First-principles data

Crystal, Symmetry, Case, Theory, Remark, Result
ordered In₀.₄Ga₀.₆As₀.₂P₀.₈, Imm2, -, DFT-LDA, -, hole mass (harmonic mean over directions) 0.112 m_e
ordered AlP₀.₈As₀.₂, Imm2, -, r²SCAN, -, hole mass (harmonic mean over directions) 0.449 m_e
Mg₅ZnS₂Te₄, P3m1, -, AM05, -, hole mass (harmonic mean over directions) 0.510 m_e
sodium lithium lutetium sulfide NaLi₂Lu₃S₆, C2/m, -, r2SCAN+D4, -, hole mass (harmonic mean over directions) 0.632 m_e; highest zone-centre vibration of the computed cell 300.3 cm⁻¹
SnHg3S4, P-43m, -, rSCAN, -, hole mass (harmonic mean over directions) 0.906 m_e
HfTh2O3I6, Cm, -, HSE06+D3(BJ), -, hole mass (harmonic mean over directions) 0.425 m_e; shear modulus (Hill average) 24.02 GPa; Young's modulus (Hill average) 62.33 GPa; highest zone-centre vibration of the computed cell 507.9 cm⁻¹; energy of mixing from ThOI2 and HfOI2 in the R3m structure 14.79 meV/atom; Poisson's ratio (Hill average) 0.298
Ba2La4SO7, R3m, -, r2SCAN+D4, doubtful, hole mass (harmonic mean over directions) 2.497 m_e
ordered BeZn₀.₅Cd₀.₅Se₂, I4̄, -, r2SCAN+D4, -, hole mass (harmonic mean over directions) 0.364 m_e; highest zone-centre vibration of the computed cell 509.8 cm⁻¹; energy of mixing from BeCdSe2 and BeZnSe2 in the I-42d structure 10.79 meV/atom
NbOsBi intermetallic, F4̄3m, -, DFT-LDA, doubtful: the gap is so narrow that the bands may be inverted, hole mass (harmonic mean over directions) 0.522 m_e
KMg2Cd2P3, R-3m, -, GGA-PBEsol, -, hole mass (harmonic mean over directions) 0.149 m_e; shear modulus (Hill average) 28.39 GPa; Young's modulus (Hill average) 69.99 GPa; elastic constant C11 105.2 GPa; elastic constant C12 39.17 GPa
scandium silver oxide ScAgO₂, P6₃/mmc, +0.5% biaxial strain parallel to (0001), r²SCAN, -, "hole mass (harmonic mean over directions) 1.704 m_e; energy relative to the unstrained cell 0.337 meV/atom; mean in-plane stress, positive in tension 1.200 GPa"
RbScTeSe, P1, -, DFT-LDA, -, hole mass (harmonic mean over directions) 0.336 m_e
LaBrI₂, Cmcm, -, TASK, -, hole mass (harmonic mean over directions) 0.798 m_e
iridium bismuth phosphide IrBiP, P2₁/c, -, r²SCAN, doubtful: the gap is so narrow that the bands may be inverted, hole mass (harmonic mean over directions) 0.379 m_e
ordered Mg₀.₂₅Cd₀.₅Hg₀.₂₅S₀.₅Se₀.₅, Pm, -, HSEsol+SOC, -, hole mass (harmonic mean over directions) 0.321 m_e; highest zone-centre vibration of the computed cell 339.5 cm⁻¹; energy of mixing from Cd3HgS2Se2 and Mg3HgS2Se2 in the Pmm2 structure 0.378 meV/atom
ordered KNa₀.₅Li₀.₅ZnTe₂, C222, -, PBEsol+D3, -, hole mass (harmonic mean over directions) 0.537 m_e
silver zinc iodide AgZn₂I₅, P1, -, AM05+U, doubtful, hole mass (harmonic mean over directions) 2.539 m_e
ordered HgBr₀.₇₅Cl₀.₇₅I₀.₅, Fmm2, -, rVV10, doubtful, hole mass (harmonic mean over directions) 0.577 m_e
ordered Sn₀.₅Si₀.₅S₂, I4̄, -, DFT-LDA, -, hole mass (harmonic mean over directions) 0.662 m_e; shear modulus (Hill average) 13.89 GPa; Young's modulus (Hill average) 34.94 GPa; elastic constant C11 42.14 GPa; elastic constant C12 2.97 GPa
CaAlAsO, P6₃mc, -, GGA-PBEsol, -, hole mass (harmonic mean over directions) 0.322 m_e; shear modulus (Hill average) 42.81 GPa; Young's modulus (Hill average) 107.2 GPa; elastic constant C11 141.0 GPa; elastic constant C12 49.23 GPa
barium lithium selenide BaLi₂Se₂, I4/mmm, -, GGA-PBEsol, -, hole mass (harmonic mean over directions) 0.546 m_e; shear modulus (Hill average) 24.85 GPa; Young's modulus (Hill average) 62.05 GPa; elastic constant C11 89.40 GPa; elastic constant C12 11.03 GPa
beryllium silver tin selenide BeAg₂SnSe₄, I4̄, -, GGA-PBEsol, -, hole mass (harmonic mean over directions) 0.183 m_e
hafnium titanium oxide Hf₂TiO₆, C2/m, -, GGA-PBEsol, doubtful, hole mass (harmonic mean over directions) 3.120 m_e
CdZn3S3Te, Cm, -, mTASK, doubtful, hole mass (harmonic mean over directions) 0.481 m_e
strontium platinum hydride Sr₂PtH₄, I4/mmm, -, GGA-PBEsol, -, hole mass (harmonic mean over directions) 0.538 m_e; shear modulus (Hill average) 26.89 GPa; Young's modulus (Hill average) 67.91 GPa; elastic constant C11 90.69 GPa; elastic constant C12 25.49 GPa
sodium lithium barium phosphide Na₂Li₂BaP₂, R3̄m, -, DFT-LDA, -, hole mass (harmonic mean over directions) 0.471 m_e
scandium silver selenide ScAgSe₂, P4̄2₁m, -, r2SCAN+D3(BJ)-ATM, -, hole mass (harmonic mean over directions) 0.473 m_e
ordered CdS₀.₂₅Se₀.₅Te₀.₂₅, P3m1, -, r²SCAN, -, hole mass (harmonic mean over directions) 0.296 m_e
Bi₂Si₂O₇, C2/m, -, r²SCAN, -, hole mass (harmonic mean over directions) 0.930 m_e
potassium lithium tin selenide K₂Li₂SnSe₄, C2/m, -, r2SCAN+D3(BJ)-ATM, doubtful, hole mass (harmonic mean over directions) 0.727 m_e
Bi₂TeO₆, Ccce, -, r²SCAN, -, hole mass (harmonic mean over directions) 1.808 m_e
Sc₄GeO₈, C2/m, -, r2SCAN+rVV10, doubtful, hole mass (harmonic mean over directions) 6.435 m_e